Relaxed structures from a DFT study of As on Si's site next to Mg on Si's site in SiC (P63mc)

They can include metastable forms and reference structures, such as a clean host or a free molecule. Learned potentials proposed many of the starting structures, and made any amorphous part.

A periodic cell (AsC200MgSi198, charge +1, net moment 2 μB), relaxed in r2SCAN:
400
Lattice="15.3893 0 0 -7.6947 13.3275 0 0 0 20.1545" pbc="T T T"
C 3.078 0 1.888
C 6.156 0 1.889
C 9.233 0 1.888
C 1.551 2.672 1.868
C 4.62 2.668 1.885
C 7.692 2.668 1.885
C 10.758 2.673 1.867
C 13.849 2.665 1.909
C 0.012 5.339 1.868
C 3.081 5.333 1.886
C 6.156 5.332 1.888
C 9.23 5.333 1.886
C 12.298 5.339 1.868
C -1.539 7.997 1.888
C 1.542 7.999 1.885
C 4.617 7.996 1.888
C 7.694 7.996 1.888
C 10.769 7.998 1.886
C -3.078 10.662 1.889
C 0 10.662 1.889
C 3.078 10.659 1.885
C 6.156 10.659 1.886
C 9.233 10.659 1.886
C 4.616 13.312 1.867
C 7.694 13.313 1.868
Si 0.03 1.758 2.492
Si 3.085 1.777 2.509
Si 6.156 1.777 2.515
Si 9.227 1.778 2.512
Si 12.277 1.758 2.487
Si 1.542 4.445 2.502
Si 4.619 4.444 2.516
Si 7.693 4.444 2.517
Si 10.769 4.445 2.509
Si -1.541 4.478 2.492
Si -3.082 7.112 2.513
Si 0.003 7.114 2.509
Si 3.08 7.11 2.516
Si 6.156 7.108 2.518
Si 9.232 7.109 2.517
Si -4.617 9.774 2.515
Si -1.539 9.775 2.516
Si 1.539 9.775 2.515
Si 4.617 9.772 2.517
Si 7.695 9.772 2.517
Si -6.154 12.434 2.513
Si -3.077 12.439 2.516
Si -0.001 12.439 2.517
Si 3.075 12.434 2.512
Si 6.155 12.435 2.509
C 0.188 1.665 4.328
C 12.101 1.656 4.323
C -1.542 4.662 4.328
C 3.109 1.775 4.411
C 6.157 1.775 4.413
C 9.205 1.775 4.411
C 1.544 4.446 4.408
C 4.62 4.445 4.415
C 7.692 4.445 4.415
C 10.767 4.446 4.411
C -3.09 7.132 4.412
C 0.013 7.137 4.411
C 3.081 7.11 4.415
C 6.156 7.108 4.415
C 9.23 7.11 4.415
C -4.615 9.775 4.413
C -1.539 9.777 4.414
C 1.538 9.776 4.413
C 4.617 9.77 4.415
C 7.694 9.77 4.415
C -6.141 12.417 4.412
C -3.075 12.438 4.414
C -0.003 12.438 4.415
C 3.062 12.416 4.411
C 6.155 12.433 4.411
Si 6.156 0 5.039
Si 1.566 2.666 5.012
Si 4.631 2.674 5.041
Si 7.683 2.675 5.044
Si 10.742 2.674 5.046
Mg 13.835 2.657 4.984
Si 3.086 5.336 5.036
Si 6.157 5.336 5.039
Si 9.227 5.335 5.04
Si 12.292 5.349 5.044
Si 0.014 5.355 5.012
Si -1.541 8.004 5.037
Si 1.553 8.005 5.041
Si 4.621 7.996 5.039
Si 7.692 7.995 5.04
Si 10.759 8.002 5.044
Si 3.08 10.648 5.044
Si 9.231 10.648 5.044
Si -3.078 10.662 5.039
Si 0 10.663 5.039
Si 6.156 10.655 5.04
Si -4.612 13.323 5.037
Si 1.534 13.325 5.04
Si 4.609 13.297 5.046
Si 7.701 13.303 5.044
C 3.081 -0.001 6.927
C 6.156 0.001 6.928
C 9.234 0.001 6.928
C 12.312 0 6.933
C 1.568 2.648 6.918
C 4.62 2.666 6.93
C 7.694 2.667 6.931
C 10.772 2.666 6.933
C 3.078 5.332 6.93
C 6.156 5.332 6.929
C 9.233 5.331 6.93
C 12.309 5.331 6.934
C -0.001 5.366 6.918
C -1.538 8 6.927
C 1.541 8 6.93
C 4.617 7.997 6.929
C 7.694 7.996 6.93
C 10.77 7.998 6.931
C -3.077 10.663 6.928
C 0.001 10.663 6.928
C 3.078 10.661 6.931
C 6.155 10.662 6.93
C 9.233 10.66 6.931
C 7.693 13.326 6.935
C 13.818 2.647 7.065
Si 1.543 0.861 7.569
Si 4.621 0.887 7.562
Si 7.695 0.889 7.561
Si 10.771 0.888 7.564
Si 13.847 0.877 7.591
As -0.018 3.544 7.58
Si 3.103 3.563 7.571
Si 6.16 3.557 7.565
Si 9.231 3.556 7.566
Si 12.3 3.557 7.591
Si -1.561 6.237 7.569
Si 1.559 6.237 7.571
Si 4.622 6.223 7.563
Si 7.694 6.221 7.563
Si 10.767 6.222 7.566
Si -3.081 8.888 7.561
Si 0 8.89 7.562
Si 3.082 8.888 7.565
Si 6.156 8.884 7.563
Si 9.231 8.884 7.565
Si -4.616 11.546 7.561
Si 4.617 11.548 7.566
Si 7.694 11.545 7.566
Si -1.538 11.551 7.561
Si 1.539 11.551 7.561
C 1.537 0.888 9.46
C 4.617 0.889 9.456
C 7.695 0.889 9.455
C 10.774 0.89 9.46
C 13.85 0.87 9.483
C 0.014 3.562 9.521
C 3.081 3.555 9.459
C 6.156 3.555 9.458
C 9.23 3.555 9.459
C 12.295 3.564 9.483
C -1.541 6.219 9.46
C 1.541 6.222 9.459
C 4.617 6.22 9.457
C 7.694 6.22 9.456
C 10.77 6.222 9.459
C -3.078 8.885 9.455
C 0 8.886 9.456
C 3.078 8.885 9.458
C 6.156 8.885 9.456
C 9.233 8.885 9.458
C 4.616 11.548 9.459
C 7.695 11.548 9.459
C -4.617 11.55 9.455
C -1.539 11.551 9.455
C 1.539 11.551 9.455
Si 6.157 -0.001 10.08
Si 9.233 0 10.081
Si 1.563 2.655 10.105
Si 4.623 2.663 10.084
Si 7.694 2.665 10.082
Si 10.764 2.666 10.092
Si 13.826 2.652 10.096
Si 3.082 5.334 10.087
Si 6.157 5.332 10.082
Si 9.231 5.332 10.083
Si 12.303 5.335 10.095
Si 0.002 5.358 10.105
Si -4.618 7.998 10.082
Si -1.54 8.002 10.083
Si 1.54 8.004 10.084
Si 4.618 7.998 10.082
Si 7.694 7.997 10.082
Si -6.155 10.66 10.082
Si -3.077 10.663 10.08
Si 0 10.664 10.08
Si 3.077 10.662 10.082
Si 6.155 10.66 10.083
Si -4.613 13.324 10.083
Si 4.613 13.32 10.092
Si 7.693 13.319 10.095
C 3.078 0 11.97
C 6.156 0 11.968
C 9.232 0 11.969
C -1.539 2.666 11.976
C 1.542 2.664 11.979
C 4.617 2.665 11.969
C 7.694 2.665 11.969
C 10.769 2.664 11.976
C -3.079 5.335 11.977
C 0 5.335 11.979
C 3.078 5.331 11.97
C 6.156 5.331 11.968
C 9.233 5.331 11.969
C -4.617 7.998 11.969
C -1.539 7.998 11.97
C 1.538 7.997 11.969
C 4.617 7.997 11.968
C 7.694 7.997 11.968
C -6.155 10.662 11.969
C -3.078 10.662 11.968
C 0 10.662 11.968
C 3.077 10.662 11.969
C 6.155 10.662 11.969
C -7.692 13.325 11.977
C 4.613 13.325 11.976
Si 0 1.774 12.606
Si 3.083 1.774 12.606
Si 6.157 1.776 12.6
Si 9.231 1.775 12.603
Si 12.307 1.775 12.606
Si -1.542 4.444 12.606
Si 1.541 4.444 12.606
Si 4.619 4.443 12.601
Si 7.694 4.442 12.6
Si 10.77 4.443 12.603
Si -3.079 7.111 12.604
Si -0.001 7.114 12.606
Si 3.078 7.11 12.601
Si 6.156 7.109 12.6
Si 9.233 7.109 12.6
Si -4.617 9.774 12.6
Si -1.539 9.776 12.6
Si 1.538 9.775 12.6
Si 4.616 9.774 12.6
Si 7.695 9.773 12.6
Si -6.154 12.437 12.604
Si -3.077 12.438 12.6
Si -0.001 12.439 12.599
Si 3.075 12.438 12.603
Si 6.155 12.437 12.603
C 0 1.777 14.497
C 3.079 1.776 14.497
C 6.155 1.776 14.493
C 9.232 1.776 14.496
C 12.311 1.777 14.497
C -1.539 4.443 14.497
C 1.539 4.443 14.496
C 4.617 4.442 14.493
C 7.694 4.442 14.493
C 10.772 4.443 14.496
C -3.078 7.11 14.496
C -0.001 7.11 14.497
C 3.077 7.109 14.493
C 6.155 7.108 14.493
C 9.233 7.109 14.493
C -4.616 9.774 14.493
C -1.539 9.774 14.494
C 1.538 9.774 14.493
C 4.616 9.774 14.493
C 7.695 9.774 14.493
C -6.154 12.439 14.496
C -3.078 12.439 14.494
C -0.001 12.439 14.494
C 3.076 12.439 14.496
C 6.155 12.439 14.496
Si 0 -0.001 15.117
Si 6.156 0 15.117
Si 9.232 -0.001 15.118
Si 12.31 -0.001 15.117
Si -1.54 2.665 15.117
Si 1.539 2.665 15.118
Si 4.618 2.665 15.117
Si 7.694 2.665 15.116
Si 10.771 2.666 15.117
Si -3.079 5.332 15.117
Si 0 5.332 15.118
Si 3.079 5.332 15.116
Si 6.156 5.331 15.116
Si 9.232 5.332 15.115
Si -4.618 7.998 15.117
Si -1.54 7.999 15.118
Si 1.539 7.998 15.117
Si 4.617 7.997 15.116
Si 7.694 7.997 15.116
Si -6.155 10.661 15.117
Si -3.078 10.662 15.117
Si -0.001 10.663 15.117
Si 3.077 10.662 15.116
Si 6.156 10.661 15.115
Si -4.616 13.326 15.118
C 0 -0.001 17.005
C 3.079 0 17.006
C 6.155 0 17.006
C 9.232 0 17.005
C 12.311 -0.001 17.005
C -1.539 2.666 17.004
C 1.539 2.666 17.005
C 4.618 2.665 17.004
C 7.693 2.665 17.004
C 10.771 2.666 17.005
C -3.079 5.332 17.005
C 0 5.332 17.005
C 3.079 5.332 17.003
C 6.155 5.331 17.004
C 9.232 5.332 17.002
C -4.617 7.998 17.004
C -1.539 7.998 17.006
C 1.539 7.998 17.004
C 4.617 7.997 17.004
C 7.694 7.997 17.004
C -6.155 10.661 17.004
C -3.078 10.662 17.006
C 0 10.662 17.006
C 3.077 10.661 17.004
C 6.155 10.661 17.002
Si 1.54 0.888 17.632
Si 4.617 0.889 17.634
Si 7.694 0.889 17.634
Si 10.771 0.888 17.632
Si 13.85 0.889 17.631
Si -0.001 3.554 17.632
Si 3.08 3.556 17.63
Si 6.156 3.555 17.633
Si 9.231 3.556 17.63
Si 12.311 3.554 17.631
Si -1.54 6.221 17.632
Si 1.541 6.221 17.63
Si 4.618 6.22 17.633
Si 7.694 6.22 17.633
Si 10.77 6.221 17.63
Si -3.079 8.886 17.634
Si 0 8.886 17.634
Si 3.078 8.885 17.633
Si 6.156 8.884 17.633
Si 9.233 8.885 17.633
Si 4.617 11.548 17.63
Si 7.694 11.548 17.63
Si -4.617 11.55 17.634
Si -1.539 11.551 17.635
Si 1.538 11.55 17.634
C 1.539 0.888 19.527
C 4.617 0.889 19.531
C 7.694 0.889 19.531
C 10.771 0.888 19.526
C 13.85 0.888 19.528
C -0.001 3.554 19.529
C 3.082 3.557 19.524
C 6.155 3.555 19.529
C 9.229 3.557 19.524
C 12.311 3.554 19.528
C -1.539 6.221 19.527
C 1.543 6.222 19.524
C 4.618 6.221 19.529
C 7.693 6.221 19.529
C 10.768 6.222 19.524
C -3.079 8.885 19.531
C 0 8.885 19.531
C 3.079 8.885 19.529
C 6.156 8.884 19.529
C 9.232 8.885 19.529
C 4.617 11.545 19.524
C 7.694 11.546 19.524
C -4.617 11.55 19.531
C -1.539 11.551 19.531
C 1.539 11.55 19.531
Si 3.078 0 20.15
Si -1.54 2.665 20.15
Si 1.544 2.668 20.138
Si 4.618 2.667 20.148
Si 7.693 2.667 20.149
Si 10.766 2.669 20.138
Si 0.004 5.335 20.138
Si 3.08 5.333 20.148
Si 9.231 5.333 20.149
Si 12.306 5.334 20.139
Si -4.619 7.997 20.149
Si -1.539 7.997 20.15
Si 1.54 7.998 20.148
Si -6.156 10.661 20.149
Si 3.078 10.661 20.149
Si 6.155 10.659 20.149
Si 4.616 13.321 20.138
Si 7.694 13.321 20.139
Si 6.156 0 20.152
Si 9.233 0 20.15
Si 6.156 5.332 20.151
Si 4.617 7.997 20.151
Si 7.694 7.997 20.151
Si -3.078 10.662 20.152
Si 0 10.662 20.152

A periodic cell (AsC200MgSi198, net moment 1 μB), relaxed in r2SCAN:
400
Lattice="15.3893 0 0 -7.6947 13.3275 0 0 0 20.1545" pbc="T T T"
Si 0 0.001 -0.001
Si 3.077 0.001 -0.001
Si 6.156 0.001 -0.001
Si 9.234 0.001 -0.001
Si 12.311 0.001 -0.001
Si -1.54 2.667 0
Si 1.538 2.666 -0.001
Si 4.617 2.666 -0.001
Si 7.695 2.666 0
Si 10.772 2.666 -0.001
Si -3.078 5.331 -0.001
Si -0.001 5.332 -0.001
Si 6.156 5.332 -0.002
Si 9.234 5.331 -0.001
Si -4.617 7.995 0.001
Si -1.539 7.996 -0.001
Si 1.538 7.997 -0.002
Si 7.694 7.996 -0.001
Si -6.156 10.662 0
Si -3.078 10.662 0
Si 0 10.662 -0.002
C -0.001 0 1.888
C 3.077 0 1.887
C 6.156 0 1.888
C 9.234 0.001 1.887
C 12.31 0.001 1.887
C -1.54 2.667 1.888
C 1.538 2.667 1.887
C 4.616 2.667 1.888
C 7.695 2.666 1.888
C 10.772 2.666 1.889
C -3.078 5.331 1.889
C -0.001 5.332 1.887
C 3.077 5.333 1.885
C 6.156 5.332 1.887
C 9.233 5.331 1.889
C -4.617 7.996 1.889
C -1.539 7.996 1.887
C 1.539 7.997 1.887
C 4.616 7.997 1.887
C 7.694 7.996 1.887
C -6.156 10.662 1.889
C -3.078 10.662 1.888
C 0.001 10.662 1.886
C 3.077 10.663 1.887
C 6.154 10.662 1.886
Si -0.001 1.779 2.517
Si 3.077 1.777 2.517
Si 6.156 1.778 2.516
Si 9.233 1.777 2.518
Si 12.311 1.778 2.518
Si -1.539 4.443 2.519
Si 1.538 4.445 2.515
Si 4.616 4.445 2.514
Si 7.694 4.443 2.518
Si 10.772 4.443 2.519
Si -3.078 7.108 2.518
Si 0 7.109 2.517
Si 3.077 7.109 2.516
Si 6.154 7.108 2.516
Si 9.233 7.108 2.518
Si -4.617 9.773 2.517
Si -1.538 9.773 2.515
Si 1.539 9.774 2.517
Si 4.615 9.774 2.516
Si 7.693 9.773 2.514
Si -6.155 12.44 2.517
Si -3.079 12.44 2.517
Si 0.001 12.438 2.514
Si 3.077 12.439 2.517
Si 6.154 12.439 2.514
C -0.001 1.779 4.41
C 3.077 1.778 4.411
C 6.155 1.778 4.41
C 9.233 1.777 4.414
C 12.311 1.778 4.414
C -1.539 4.443 4.414
C 1.538 4.448 4.406
C 4.615 4.448 4.407
C 7.693 4.443 4.414
C 10.772 4.443 4.415
C -3.077 7.108 4.414
C 0 7.109 4.412
C 3.077 7.111 4.412
C 6.153 7.109 4.411
C 9.233 7.108 4.414
C -4.617 9.773 4.412
C -1.536 9.772 4.407
C 1.539 9.774 4.412
C 4.615 9.774 4.412
C 7.691 9.772 4.408
C -6.156 12.439 4.414
C -3.079 12.439 4.411
C 0.003 12.437 4.408
C 3.077 12.439 4.412
C 6.152 12.438 4.407
Si 3.078 0.002 5.042
Si 9.233 -0.001 5.034
Si 12.31 0 5.034
Si 15.385 0.001 5.027
Si -1.538 2.666 5.037
Si 1.538 2.673 5.029
Si 4.614 2.672 5.024
Si 7.693 2.665 5.035
Si 10.772 2.665 5.037
Si -3.077 5.331 5.037
Si 0 5.333 5.035
Si 3.076 5.334 5.034
Si 6.153 5.332 5.033
Si 9.233 5.33 5.036
Si -4.616 7.996 5.034
Si -1.537 7.997 5.035
Si 1.538 7.998 5.035
Si 4.615 7.997 5.034
Si 7.691 7.995 5.03
Si -3.072 10.66 5.028
Si 0.001 10.661 5.034
Si 3.076 10.663 5.035
Si 6.152 10.662 5.03
Si 9.23 10.66 5.026
Si -1.536 13.325 5.024
C 3.074 0 6.944
C 9.234 -0.001 6.924
C 12.308 0 6.924
C -1.539 2.667 6.927
C 1.538 2.682 6.906
C 4.615 2.682 6.905
C 7.692 2.665 6.926
C 10.771 2.665 6.927
C -3.078 5.331 6.927
C -0.001 5.335 6.923
C 3.077 5.337 6.923
C 6.154 5.334 6.923
C 9.232 5.33 6.927
C -4.616 7.994 6.926
C -1.537 7.995 6.924
C 1.539 7.998 6.925
C 4.616 7.998 6.925
C 7.69 7.993 6.922
C -3.068 10.655 6.909
C 0.001 10.661 6.924
C 3.077 10.662 6.925
C 6.151 10.662 6.922
C 9.224 10.656 6.914
C -1.529 13.321 6.908
C 7.685 13.326 6.906
Si 4.637 0.906 7.524
Si 3.073 3.558 7.549
Si 9.23 8.876 7.532
Si -4.611 11.525 7.54
Si -1.54 11.549 7.549
Si 7.691 11.557 7.524
Si 1.513 0.914 7.559
Si 7.695 0.887 7.553
Si 10.77 0.888 7.555
Si 13.847 0.889 7.556
Si 0.001 3.56 7.559
Si 6.153 3.558 7.552
Si 9.232 3.552 7.557
Si 12.311 3.553 7.557
Si -1.538 6.22 7.557
Si 1.537 6.222 7.556
Si 4.614 6.221 7.555
Si 7.692 6.216 7.553
Si 10.773 6.215 7.555
Si -3.072 8.882 7.558
Si 0 8.884 7.556
Si 3.076 8.886 7.556
Si 6.153 8.885 7.553
Si 1.538 11.55 7.556
Si 4.613 11.552 7.553
C 1.378 0.999 9.375
C 4.832 1.019 9.364
C 3.072 3.562 9.447
C 6.168 3.578 9.45
C 9.214 8.823 9.444
C -4.581 11.381 9.372
C -1.542 11.543 9.449
C 7.671 11.566 9.437
C 7.714 0.888 9.45
C 10.766 0.888 9.452
C 13.818 0.887 9.452
C -0.017 3.589 9.454
C 9.232 3.552 9.453
C 12.306 3.553 9.453
C -1.54 6.218 9.453
C 1.537 6.225 9.453
C 4.614 6.224 9.453
C 7.692 6.213 9.45
C 10.769 6.211 9.452
C -3.057 8.852 9.457
C 0.002 8.882 9.453
C 3.077 8.886 9.453
C 6.153 8.884 9.453
C 1.538 11.547 9.453
C 4.614 11.55 9.452
Si -0.005 0.043 10.074
Mg 3.071 0.017 10.065
Si 12.3 -0.001 10.081
Si -1.54 2.671 10.074
Si 1.515 2.676 10.067
Si 4.617 2.701 10.088
Si 7.693 2.666 10.079
Si 10.771 2.664 10.078
Si -3.075 5.327 10.076
Si -0.006 5.341 10.079
Si 3.073 5.334 10.077
Si 6.151 5.341 10.081
Si 9.231 5.325 10.078
Si -4.595 7.973 10.081
Si -1.53 7.982 10.08
Si 1.539 7.997 10.077
Si 4.61 7.996 10.078
Si 7.668 7.971 10.085
As -6.138 10.649 10.07
Si -3.069 10.626 10.076
Si -0.001 10.657 10.077
Si 3.074 10.659 10.078
Si 6.136 10.655 10.082
Si -1.517 13.312 10.092
Si 1.545 13.319 10.083
C 0.004 0.001 11.967
C -1.539 2.665 11.966
C 1.54 2.667 11.967
C 4.615 2.669 11.973
C 7.693 2.664 11.967
C 10.771 2.664 11.966
C -3.078 5.329 11.966
C 0 5.334 11.969
C 3.077 5.333 11.967
C 6.154 5.333 11.969
C 9.232 5.33 11.966
C -4.616 7.994 11.968
C -1.536 7.994 11.97
C 1.539 7.997 11.967
C 4.616 7.997 11.967
C 7.692 7.994 11.969
C -6.152 10.662 12.006
C -3.076 10.659 11.97
C 0 10.661 11.967
C 3.078 10.662 11.967
C 6.157 10.663 11.967
C -1.539 13.323 11.975
C 1.54 13.325 11.969
C 4.615 13.326 11.968
C 3.09 0.005 12.141
Si 0.005 1.781 12.598
Si 3.076 1.764 12.62
Si 6.151 1.775 12.6
Si 9.232 1.776 12.598
Si 12.313 1.777 12.597
Si -1.537 4.442 12.597
Si 1.538 4.438 12.597
Si 4.614 4.442 12.602
Si 7.692 4.441 12.598
Si 10.773 4.44 12.597
Si -3.073 7.104 12.6
Si 0.002 7.107 12.602
Si 3.076 7.107 12.599
Si 6.15 7.106 12.603
Si 9.234 7.104 12.6
Si -4.593 9.764 12.614
Si -1.538 9.772 12.6
Si 1.538 9.773 12.599
Si 4.613 9.773 12.6
Si 7.679 9.765 12.611
Si -3.092 12.446 12.625
Si -0.001 12.438 12.603
Si 3.078 12.438 12.601
Si 6.16 12.445 12.599
Si -6.134 12.475 12.628
C 0.002 1.776 14.497
C 3.078 1.798 14.522
C 6.153 1.775 14.497
C 9.233 1.777 14.493
C 12.311 1.777 14.493
C -1.539 4.442 14.493
C 1.538 4.446 14.495
C 4.618 4.446 14.497
C 7.694 4.442 14.493
C 10.772 4.442 14.492
C -3.078 7.107 14.494
C 0.001 7.108 14.496
C 3.078 7.109 14.494
C 6.155 7.108 14.496
C 9.233 7.107 14.494
C -4.616 9.774 14.502
C -1.537 9.77 14.496
C 1.54 9.773 14.494
C 4.617 9.774 14.494
C 7.694 9.772 14.497
C -6.171 12.429 14.521
C -3.059 12.427 14.524
C 0.004 12.438 14.497
C 3.078 12.439 14.495
C 6.154 12.439 14.494
Si 3.082 0.002 15.11
Si 9.234 0 15.118
Si 12.311 0.001 15.117
Si 15.386 0 15.126
Si -1.537 2.665 15.116
Si 1.54 2.67 15.126
Si 4.615 2.67 15.126
Si 7.692 2.664 15.117
Si 10.772 2.665 15.116
Si -3.077 5.329 15.116
Si 0.001 5.331 15.117
Si 3.077 5.331 15.117
Si 6.155 5.33 15.118
Si 9.233 5.329 15.116
Si -4.616 7.995 15.12
Si -1.537 7.996 15.118
Si 1.539 7.997 15.117
Si 4.616 7.997 15.118
Si 7.694 7.994 15.12
Si -3.07 10.662 15.13
Si 0.001 10.662 15.118
Si 3.077 10.662 15.117
Si 6.154 10.665 15.119
Si 9.231 10.662 15.129
Si -1.536 13.324 15.127
C 3.078 0 17.008
C 6.16 0.002 17.015
C 9.234 0.001 17.007
C 12.311 0.001 17.006
C 15.386 0.002 17.013
C -1.54 2.666 17.006
C 1.535 2.668 17.014
C 4.62 2.668 17.014
C 7.695 2.666 17.007
C 10.772 2.666 17.005
C -3.078 5.331 17.005
C -0.001 5.331 17.006
C 3.078 5.332 17.006
C 6.156 5.331 17.007
C 9.234 5.331 17.005
C -4.617 7.995 17.008
C -1.539 7.996 17.007
C 1.539 7.997 17.006
C 4.617 7.997 17.006
C 7.695 7.996 17.007
C -3.077 10.657 17.016
C 0 10.662 17.007
C 3.078 10.662 17.005
C 6.156 10.662 17.006
C 9.234 10.658 17.014
Si 1.54 0.889 17.637
Si 4.617 0.889 17.638
Si 7.696 0.89 17.639
Si 10.773 0.889 17.635
Si 13.849 0.89 17.639
Si -0.002 3.555 17.639
Si 3.078 3.554 17.638
Si 6.157 3.554 17.639
Si 9.234 3.554 17.635
Si 12.311 3.554 17.635
Si -1.539 6.219 17.636
Si 1.538 6.219 17.635
Si 4.617 6.219 17.635
Si 7.695 6.219 17.636
Si 10.773 6.218 17.636
Si -3.078 8.883 17.64
Si 0 8.885 17.636
Si 3.077 8.885 17.636
Si 6.156 8.885 17.636
Si 9.234 8.883 17.64
Si -4.616 11.552 17.638
Si -1.539 11.551 17.639
Si 1.539 11.551 17.636
Si 4.616 11.552 17.635
Si 7.695 11.552 17.639
C 1.539 0.889 19.533
C 4.617 0.889 19.533
C 7.696 0.89 19.534
C 10.772 0.889 19.531
C 13.849 0.89 19.533
C -0.002 3.555 19.533
C 3.078 3.555 19.533
C 6.157 3.555 19.533
C 9.234 3.554 19.531
C 12.311 3.554 19.531
C -1.54 6.219 19.531
C 1.538 6.22 19.53
C 4.617 6.22 19.53
C 7.695 6.22 19.531
C 10.772 6.219 19.531
C -3.078 8.883 19.534
C -0.001 8.885 19.531
C 3.078 8.885 19.53
C 6.156 8.885 19.53
C 9.234 8.884 19.534
C -4.617 11.551 19.533
C -1.539 11.55 19.533
C 1.539 11.551 19.531
C 4.616 11.551 19.53
C 7.694 11.551 19.533
Si 3.077 5.332 20.152
Si 4.616 7.997 20.152
Si 3.078 10.663 20.152
Si 6.155 10.662 20.152
